First-principles data

| Compound | Space group | System | Functional | Remark | Result |
|---|---|---|---|---|---|
| AlH3(N(CH3)3) adsorbed on Al/Co-terminated CoAl(110) precovered with 14.3 Al per nm² | - | 0.91 nm² cell | rev-vdW-DF2 | - | shortest bond from adsorbate Al to surface Al 2.60 Å; shortest bond from adsorbate H to surface Al 1.72 Å; Al-N bond length within the adsorbate 2.09 Å; longest C-N bond length within the adsorbate 1.49 Å; longest Al-H bond length within the adsorbate 1.85 Å |
| β-Si3N4(0001) surface with 6.0 F and 6.0 NH per nm² | - | Ta atom (bonded to 5 Cl, and to F of the surface) of intact adsorbed TaCl5, coverage 0.67 per nm² | r²SCAN ΔSCF on r²SCAN+rVV10 geometries | its lab check passed, but had no case like this; its calibration, in a metal, may not carry over; less sure, as electrons probably drifted into a level that the hole pulls down; less sure for a transition metal in a compound | core-level Ta 4f7/2 binding energy (from the vacuum level of the adsorbate-free surface, calibrated to one measured line) 32.82 eV |
| (10-10) facet of LaCl3 | - | reaction La* + 3 Cl* + 3 CF3COOH(g) → La vacancy + La(CF3COO)3(g) + 3 HCl(g) at a top La atom (originally bonded to 8 Cl), 1.96 nm² cell | HSE06-D3(BJ)//r²SCAN+rVV10 | r2SCAN+rVV10 missed its lab check on which materials etch | overall reaction energy per atom removed 4.71 eV |
| reaction Hf(cyclo[CCHCHCHCH])CpCl2* → HfCpCl2* + cyclo[CCHCHCHCH]* on Si-terminated HfSi(210) (axes b < c < a) | - | - | optB88-vdW//rev-vdW-DF2 | this method puts whole depositions too far uphill; an adsorbate's ring lies on the surface, and has nearly left its metal | reaction energy (each species adsorbed separately) -0.76 eV |
| 4H-SiC | P63mc | Cd on Si's site, 4H polytype, charge 0, spin 1, on the hexagonal site of Si, about Cs symmetry, nucleus: Cd with 4 C at 2.11 to 2.20 Å, part of the defect, 2.18 Å from the atom with the most spin | HSE06 hybrid DFT | - | net spin on the atom (in its Voronoi cell) 0.154 electrons; net s spin on the atom (in its PAW sphere) -0.021 electrons; net p spin on the atom (in its PAW sphere) 0.135 electrons; net d spin on the atom (in its PAW sphere) 0.066 electrons; net f spin on the atom (in its PAW sphere) 0.006 electrons |
| gaseous MnCp(CO)(PH3)⁻ | - | doublet, anion of: carbonyl(cyclopentadienyl)(phosphine)manganese | ωB97X-D3(BJ) | - | zero-point energy 3.240 eV |
| amorphous In-Ga-Zn oxide (In:Ga:Zn = 3:2:1) | - | Ga atom (bonded to 4 O at 1.84 to 1.86 Å), defect-free, quenched sample 4 | LAK on r²SCAN geometries | such values missed their lab check; a learned potential made the glass | quadrupole coupling C_Q of ⁷¹Ga -10.6 MHz |
| Si(001)-(2×1):H surface (termination intact outside the sites involved) | - | band of the antisymmetric B-H stretch of BH2 bonded to two Si (one mode per cell) at the reacting site after the step BH3(g) → BH2* + H* (at neighbouring atoms of two dimers in one row (bare Si and bare Si)), 2.4 nm² cell | rev-vdW-DF2 | the product may have lower forms | harmonic wavenumber 2585 cm-1 |
| cubic yttrium oxide | - | Mn_{i} | r2SCAN meta-GGA | - | distance from the Mn atom to its nearest neighbour, O (charge +4) 1.94 Å; distance from the Mn atom to its nearest neighbour, O (charge +3) 1.94 Å; distance from the Mn atom to its nearest neighbour, O (charge +2) 1.94 Å; distance from the Mn atom to its nearest neighbour, O (charge +1) 1.90 Å; distance from the Mn atom to its nearest neighbour, O (charge 0) 1.84 Å; distance from the Mn atom to its nearest neighbour, O (charge -1) 1.83 Å |
| Ta-substituted α-Ga2O3 (R-3c, 1.56% Ta on the Ga site, 6.5×10²⁰ cm⁻³) | - | periodic array of neutral dopants, at the undoped r2SCAN lattice, site symmetry 1, no spin-orbit coupling | r2SCAN meta-GGA | the same calculation in HSE06 missed its lab check; another form is close in energy, and other methods may prefer it | calculated change in the band gap on doping (between the host-like band edges) 0.044 eV |
| vapor-phase conversion of SnCl4 and BBr3 into SnBrCl3 and BBr2Cl by exchange of ligands | - | - | ωB97M-V//ωB97X-D3(BJ) | not checked against measurements; part of the path wasn't followed, so the barrier may be higher | transition-state enthalpy at 298 K (relative to the separated reactants, singlet path) 44.4 kJ/mol |
| CaF2 | Fm-3m | Na on Ca's site next to interstitial F, in its lowest form at each charge | HSE06 hybrid DFT | not checked against measurements | relaxation volume (charge +1, Fermi level at the valence band top) 15.9 Å³; relaxation volume (charge +1, Fermi level at the conduction band bottom) 28.1 Å³ |